Simulation summary

Task: estimate the r²SCAN result for ordered Mg<sub>0.5</sub>Cd<sub>0.5</sub>Te [Pmn2<sub>1</sub>, No. 31].
Answer: energy difference ΔE with respect to the Pmc21 ordered configuration -0.349 meV/atom